Calculated properties

Q: What does rVV10 give for a sheet of NbS$_4$Te$_2$W$_2$ [Cm] (layer count 1)?
A: The density of states within about 0.2 eV of the Fermi level is 0.428 states/eV per atom.

Q: What does MACE-MPA-0 (machine-learned potential) give for the (110) surface of La3InGe [Fmmm] (11.6 Å film)?
A: The surface energy is 0.95 J/m².

Q: What does DFT (PBEsol) give for indium replacing germanium in GeSi$_6$Sn [Pmm2] (1-in-4 replacement) (remark: doubtful)?
A: The substitution energy is 0.97 eV.

Task: estimate the r2SCAN meta-GGA result for a (100) slab of CdGeK$_2$O$_4$ [I-4] (slab thickness = 8.8 Å).
Answer: electron affinity 3.25 eV

Task: estimate the LAK result for Sc4P3Te [P63/mmc].
Answer: density of states within about 0.4 eV of the Fermi level 0.267 states/eV per atom

Q: What does DFT (PBEsol) give for a (110) slab of NbPdTi$_2$ [P4/mmm] (slab thickness = 4.5 Å)?
A: The work function is 4.27 eV.

Task: estimate the optPBE-vdW result for the (100) surface of Nb8Mn [I4/mmm] (19.3 Å film).
Answer: calculated band gap 0.00 eV

Task: estimate the DFT (PBEsol) result for a (11-20) film of LaIrZn (about 11 Å thick, with Pt for the outermost Ir).
Answer: mean distance to the nearest neighbour 2.658 Å, height between the outermost atoms 9.011 Å and distance from a replaced site to the nearest atom of the rest of the film 2.455 Å

Q: What does r2SCAN meta-GGA give for I on the Te site (I_Te) in stannite-type Cu2HgSnTe4 (1 in 16)?
A: The lattice constant a is 6.282 Å, the lattice constant c is 12.45 Å, the mean distance from the doped site to its 4 nearest neighbours is 2.949 Å and the change in volume per atom is 1.427 %.

Q: What does vdW-DF2 give for a (100) slab of Al$_2$InNP$_2$ [Imm2] (slab thickness = 5.6 Å) (remark: doubtful: it includes the strain energy of another functional's geometry)?
A: The surface energy is 1.01 J/m².

Q: What does BEEF-vdW give for a (100) slab of FeSi$_2$Ti$_2$ [P4/mbm] (slab thickness = 9.0 Å) (remark: doubtful)?
A: The calculated band gap is 0.00 eV.

Q: What does r2SCAN+rVV10 give for a sheet of Pd$_2$PtSe$_3$Te$_3$ [R3] (4-layer)?
A: The density of states within about 0.2 eV of the Fermi level is 0.384 states/eV per atom.

Q: What does HSE06 hybrid DFT give for a (10-11) slab of Ge$_4$NiPd$_2$ [R-3m] (slab thickness = 9.9 Å)?
A: The work function is 4.61 eV.

Q: What does DFT (PBEsol) give for Sn substituting for Al (next to 6 Al, 4 Co and 4 Cu) in RuCoCu2Al4 [P4mm] (1 in 16)?
A: The density of states within about 0.4 eV of the Fermi level is 0.331 states/eV per atom, the spin polarisation near the Fermi level is -0.90 %, the net spin moment of the cell is 1.284 μB and the largest spin moment on one atom is 0.392 μB.

Q: What does DFT (PBEsol) give for a (010) film of Hf$_3$InTi$_2$ (thickness ≈ 13 Å, indexed as {110} in the underlying tetragonal cell, Mn substituted for the outermost Ti)?
A: The net magnetic moment is 0.45 μB per atom.

Task: estimate the HSE06 hybrid DFT result for copper replacing zinc in K$_4$Sb$_2$Zn [R-3m] (1-in-4 replacement).
Answer: net spin moment of the cell 1 μB and largest spin moment on one atom 0.221 μB

Q: What does r2SCAN meta-GGA give for CuTeY$_2$ [P2$_1$/m]?
A: The density of states within about 0.4 eV of the Fermi level is 0.652 states/eV per atom.

Q: What does r2SCAN meta-GGA give for a neutral Se-on-Si antisite in a sheet of SiSbSe3 (30-atom cell) (remark: doubtful)?
A: The ionization potential is 5.54 eV.

Q: What does TM give for palladium replacing ruthenium in IrRuSi$_2$Y [I-4m2] (11.1% Pd doping)?
A: The density of states within about 0.4 eV of the Fermi level is 0.356 states/eV per atom.

Q: What does MACE-MPA-0 (machine-learned potential) give for the (010) surface of NiAu5Cu6 [Cmmm] (17.5 Å film)?
A: The surface energy is 0.97 J/m².

Task: estimate the r2SCAN+SOC result for Zn substituting for Cu (site 1 of 2) in Cu3SbS4 [Pmn21] (1 in 12) (remark: doubtful: it includes the strain energy of another functional's geometry).
Answer: substitution energy -0.52 eV

Q: What does TASK give for NbPd [P4/mmm]?
A: The calculated band gap is 0.00 eV.

Q: What does DFT (PBEsol) give for Ga$_4$P$_3$Sb [P1]?
A: The calculated widest gap near the Fermi level is 0.279 eV and the calculated gap between filled and empty levels is 0.279 eV.

Q: What does r2SCAN meta-GGA give for cadmium replacing gold (site 1 of 3) in AgAu$_5$Pd$_2$ [Pbam] (1-in-20 replacement)?
A: The density of states within about 0.4 eV of the Fermi level is 0.294 states/eV per atom.

Q: What does HSE06 hybrid DFT give for the (010) surface of Sr3SSe2 [Immm] (12.3 Å film)?
A: The calculated band gap is 3.25 eV.

Task: estimate the DFT (PBEsol) result for a neutral germanium vacancy defect in GeSiSn$_2$ [Ama2] (supercell of 32 atoms).
Answer: density of states within about 0.4 eV of the Fermi level 0.194 states/eV per atom

Q: What does HSE06 hybrid DFT give for a (10-10) slab of MgSe$_4$Te$_2$Zn$_5$ [P31m] (slab thickness = 18.5 Å)?
A: The ionization potential is 6.09 eV.

Q: What does vdW-DF-cx give for a (010) slab of AlAu$_4$Pd [Amm2] (slab thickness = 8.0 Å) (remark: doubtful: it includes the strain energy of another functional's geometry)?
A: The surface energy is 1.40 J/m².

Task: estimate the BLYP result for Zr3CoRuSn3 [P-62c] (remark: doubtful: it includes the strain energy of another functional's geometry).
Answer: formation energy -0.27 eV per atom

Task: estimate the r2SCAN meta-GGA result for nickel replacing tin in alpha-tin(II) sulfide (1-in-16 replacement).
Answer: substitution energy 1.03 eV

Task: estimate the HSE06+BSE result for Lu6TeO12 [R-3].
Answer: refractive index at 589 nm with excitons 1.988

Q: What does HLE16 give for bismuth replacing tungsten in strontium tungstate [C2/c] (1-in-4 replacement)?
A: The net spin moment of the cell is 0.999 μB and the largest spin moment on one atom is 0.326 μB.